First-principles data

| Compound | Case | Theory | Remark | Result |
|---|---|---|---|---|
| otherwise H-covered Ge(001)-2×1 | reaction Br* + H* → HBr(g) (recombinative desorption) at facing atoms of two dimer rows (Ge-Br and Sn-H), 2.56 nm² cell | r²SCAN+rVV10 | a state with two lone dangling bonds may have a lower, spin-polarized form | change in zero-point energy on reaction to the separated products -0.04 eV |
| transition state of the gas-phase protolysis MoO2(acac)2 + HI → MoO2(acac)I + Hacac | singlet path; Hacac: acetylacetone (enol), acac: acetylacetonate | ωB97X-D3(BJ) | - | bond-forming H···O distance 1.05 angstrom; Mayer bond index for the forming H-O bond 0.67 |
| Si0.5Ge0.5(100) 2×1 with a single Cl bonded to each dimer atom | etch step (*Ge)2(*GeCl)SiCl + Cl(g) → (*Ge)2SiCl2 + *GeCl• (Cl• breaking the Si-Ge dimer bond, from the Si side), at a site where one Si atom starts bonded to Cl at 2.04, Ge at 2.38, Ge at 2.39, Ge at 2.46 Å, 1.22 nm² cell | RPBE//r²SCAN+rVV10 | r2SCAN+rVV10 missed its lab check on barriers; its electronic state is in doubt; one random arrangement of the alloy; semilocal DFT tends to lower or remove radicals' barriers; without the halogen atom's spin-orbit coupling | energy of the transition state relative to the isolated reactants -0.97 eV |
| Ga2O3 (amorphous) | Ga atom (neighbours O at 1.86, 1.87 and 1.88 Å; H at 1.62 Å; nearest metal Ga at 3.03 Å; 1.62 Å from the defect) at an O vacancy holding two H (charge +2; as one H on metal and a hydroxyl; the missing O was bonded to 3 Ga; nearest metals Ga at 1.7 Å, Ga at 2.1 Å, Ga at 2.9 Å, Ga at 3.3 Å and Ga at 3.4 Å) | r²SCAN ΔSCF | not checked against measurements; a learned potential made the glass; without the cell's charged background, about 0.2 eV higher per unit of positive charge | Ga 2p core-level shift (CLS) from the mean Ga binding energy in the pristine film 0.53 eV |
| silicon diffusion along the (10-13)[1-210] symmetric tilt grain boundary in hexagonal close-packed ruthenium | - | r2SCAN | this method missed its lab check | substitutional Si energy relative to the most stable Si site there 0.00 eV; energy of the Si–vacancy complex on Ru sites above the most stable Si configuration there 1.80 eV; energy difference between the Si interstitial or interstitialcy and the most stable state of Si there 1.40 eV |
| interstitial H near the interface of ZrO2/SiO2 on Si(001) | 2.7 Å into the amorphous SiO2 from interface 3, the second interface of SiO2 with ZrO2, bonded to 1 O at charge +1, bonded to 1 Si at charge -1 | HSE06 | one site in one model; not converged with the cell's size; this method missed its lab check; includes rebonding | 1D configuration coordinate offset ΔQ, charge states +1/-1 20.2 amu^½ Å |
| O vacancy with added 2 H near the interface of SiO2 on Si0.75Ge0.25(110) strained to Si | 0.3 Å into the amorphous SiO2 from interface 1 | HSE06 | one site in one model; the passivant doesn't stay bonded at the defect; this method missed its lab check | isotropic 29Si hyperfine parameter at the most spin-polarized atom in charge state +1 -456.0 MHz |
| otherwise hydrogen-covered germanium (001)-(2×1) surface | reaction Ga(CH3)2* + H* → GaCH3* + CH4(g) (elimination from an adsorbed fragment; the group's CH3 leaves with the other site's H) at the two atoms of one dimer (Ge-Ga(CH3)2 and Ge-H), 2.56 nm² cell | ωB97M-V//r²SCAN+rVV10 | not checked against measurements | energy of reaction to the separated products 0.88 eV; reaction energy to the adsorbed products, before desorption 0.67 eV; energy needed to release the adsorbed product into the gas phase 0.20 eV |
| underdense amorphous InGaZnO4 of density 5.24 g/cm³ | O vacancy holding one H (charge 0; as H on metal; the missing O was bonded to 2 Ga and 1 Zn; nearest metals Ga at 1.7 Å, Zn at 2.0 Å, Ga at 2.3 Å, Zn at 3.0 Å and Zn at 3.4 Å) | HSE06 on r²SCAN geometries | not checked against measurements; a learned potential made the glass; it may ionize in a larger cell; this form is never the stable one in HSE06 | second-moment width √M_2 of the full In, Ga and H ESR hyperfine envelope 172.3 mT; rms EPR linewidth ΔB_rms (whole pattern, In, Ga and H hyperfine structure, top-contributing nucleus left out) 41.1 mT; fractional spin participation ratio in a supercell of approximately 170 atoms 0.046 |
| hydroxylated hexagonal La2O3(0001) (10.0 OH nm⁻²) | reaction O-TiCl3* + H2O → O-TiCl2(OH)* + HCl (co-reactant's ligand exchange; following O-H* + TiCl4 → O-TiCl3* + HCl; the grafted Ti is bonded to one O and two OH of the surface), 1.20 nm² cell | r²SCAN+rVV10 | this method missed its lab check on barriers; the barrier may be largely the molecule's release from another site | E_a from the adsorbed state 0.97 eV; apparent activation energy (TS relative to the separated reactants) -0.02 eV; reverse activation barrier with an intermediate as starting state 0.89 eV; overall energy barrier including desorption (largest rise from any state to a later one) 1.51 eV |
| precursor complex in the gas-phase ligand metathesis of WH3(O)F with BH3 giving WH4(O) and BH2F | singlet | ωB97M-V//ωB97X-D3(BJ) (ωB97X-V for some structures) | not checked against measurements | ΔH_298 with respect to the isolated reactants -115.7 kJ/mol |
| amorphous In-Ga-Zn oxide (In:Ga:Zn = 1:1:4) | Zn atom (neighbours O at 1.83, 2.02, 2.07 and 2.07 Å; nearest metal Zn at 2.60 Å; 2.44 Å from the defect) at interstitial H (charge +1; as a hydroxyl; nearest metals Zn at 2.4 Å, Zn at 2.4 Å, Zn at 2.5 Å, Zn at 2.7 Å and In at 2.7 Å) | r²SCAN ΔSCF | not checked against measurements; a learned potential made the glass; without the cell's charged background, about 0.2 eV higher per unit of positive charge | Zn 2p core-level shift (CLS) from the mean Zn binding energy in the pristine film 0.55 eV |
| amorphous In-Ga-Zn oxide (In:Ga:Zn = 1:4:1) | O atom (bonded to 2 Ga and 1 Zn at 1.82 to 1.93 Å), defect-free, quenched sample 8 | HSE06 on r²SCAN geometries | such values missed their lab check; a learned potential made the glass | nuclear quadrupole coupling constant C_Q of ¹⁷O 4.41 MHz |
| α-cristobalite SiO2(101) with 4.9 single silanols per nm² | reaction O-H* + Mg(EtCp)2 → O-Mg(EtCp)* + EtCpH (first ligand exchange), 1.63 nm² cell | rev-vdW-DF2//r²SCAN+rVV10 | not checked against measurements; a ligand has slipped in that state | initial-state adsorption energy ΔE_ads (negative if energetically favourable) -0.91 eV |
| amorphous gallium zinc oxide with an atomic Ga:Zn ratio of 1:5 | O atom (neighbours Zn at 1.92 Å (which has 4 O), Zn at 1.92 Å (3 O), Zn at 1.99 Å (4 O), Zn at 2.08 Å (4 O)), defect-free, quenched sample 5 | HSE06 ΔSCF on r²SCAN geometries | not checked against measurements; a learned potential made the glass | O 1s core-level shift (CLS) from the mean O binding energy in the pristine film -0.51 eV |
| AlN | Sc-for-Al substitution neighboring a native N interstitial, charge +1, Cs symmetry | r2SCAN | - | bond length r(N–N) in the defect center 1.258 angstrom; net spin magnetic moment 2 μ_B |